SrLa4Pt4 (space group I4/m, no. 87), (100)-oriented surface
functional: r2SCAN
work function: 2.9 eV